Simulation summary

Formula & Symmetry & System & Theory & Remark & Result \\
\hline
Pt3Ge & C2/m & at 3 GPa & r²SCAN & doubtful & density of electronic states g(E) within roughly 0.2 eV on either side of the Fermi level 0.210 states/eV per atom \\
Co2ZrSi2 & I4/mmm & +2.25% shear strain between [100] and [001] & r²SCAN & - & density of electronic states g(E) within roughly 0.2 eV on either side of the Fermi level 0.426 states/eV per atom \\
LiRhAl2 & Fm-3m & +2% biaxial strain in the (001) plane & r²SCAN & - & density of electronic states g(E) within roughly 0.2 eV on either side of the Fermi level 0.357 states/eV per atom; mean Fermi velocity ⟨v_F⟩ 8.428 10⁵ m/s; E(ε) − E(0) 4.062 meV atom⁻¹; average in-plane normal stress (+ tensile, − compressive) 2.653 GPa \\
TiAlSb2 & P-4m2 & - & TPSS & - & density of electronic states g(E) within roughly 0.2 eV on either side of the Fermi level 0.813 states/eV per atom; mean Fermi velocity ⟨v_F⟩ 1.697 10⁵ m/s; spin polarisation in the vicinity of the Fermi level 96.96 %; maximum local spin moment 0.874 μ_B \\
Si3C2Ge & I-4m2 & -4.5% biaxial strain in the (001) plane, other dimensions held & DFT-LDA & - & density of electronic states g(E) within roughly 0.2 eV on either side of the Fermi level 0.213 states/eV per atom; average in-plane normal stress (+ tensile, − compressive) -18.36 GPa \\
Bi2RuFeO6 & R3 & - & r²SCAN & doubtful: the average over energy may be far from the value at the Fermi level itself, and can even change the other way & density of electronic states g(E) within roughly 0.2 eV on either side of the Fermi level 0.591 states/eV per atom \\
L12 Pt3Zn & - & - & MS2 & - & density of electronic states g(E) within roughly 0.2 eV on either side of the Fermi level 0.820 states/eV per atom \\
Cu2NF & P-4m2 & - & GGA-PBEsol & - & density of electronic states g(E) within roughly 0.2 eV on either side of the Fermi level 0.319 states/eV per atom; mean Fermi velocity ⟨v_F⟩ 3.583 10⁵ m/s \\
CoAg & P-6m2 & -1.2% uniaxial strain along [1-100] & WC & - & density of electronic states g(E) within roughly 0.2 eV on either side of the Fermi level 1.171 states/eV per atom; mean Fermi velocity ⟨v_F⟩ 3.004 10⁵ m/s; spin polarisation in the vicinity of the Fermi level -74.30 %; maximum local spin moment 1.771 μ_B \\
NaFeAs & P4/nmm & -3% biaxial strain in the (001) plane & r²SCAN & doubtful & density of electronic states g(E) within roughly 0.2 eV on either side of the Fermi level 0.318 states/eV per atom \\
cubic SrNbO3 & - & - & GGA-PBE & - & density of electronic states g(E) within roughly 0.2 eV on either side of the Fermi level 0.232 states/eV per atom \\
CsYAg8 & C2/m & - & r2SCAN+SOC & doubtful & density of electronic states g(E) within roughly 0.2 eV on either side of the Fermi level 0.344 states/eV per atom \\
CuGaO2 & P63/mmc & on the lattice of CuInO2 & GGA-PBEsol & doubtful & density of electronic states g(E) within roughly 0.2 eV on either side of the Fermi level 0.060 states/eV per atom \\
NbBSn2 & R3m & - & WC & - & density of electronic states g(E) within roughly 0.2 eV on either side of the Fermi level 0.482 states/eV per atom; mean Fermi velocity ⟨v_F⟩ 4.896 10⁵ m/s \\
Zn3Bi2 & Pn-3m & at 6 GPa & GGA-PBE & doubtful & density of electronic states g(E) within roughly 0.2 eV on either side of the Fermi level 0.230 states/eV per atom \\
BaPt5 & P6/mmm & -1% biaxial strain in the (0001) plane & r²SCAN & - & density of electronic states g(E) within roughly 0.2 eV on either side of the Fermi level 0.567 states/eV per atom; E(ε) − E(0) 3.047 meV atom⁻¹; average in-plane normal stress (+ tensile, − compressive) -2.357 GPa \\